Simulation summary

Cr1 O4 Sr2 (space group Cmce) | r2SCAN+U | total magnetic moment per atom 0.00 μB/atom
Ca1 Mg2 Sr6 (space group C2/m) | r²SCAN | total magnetic moment per atom 0.00 μB/atom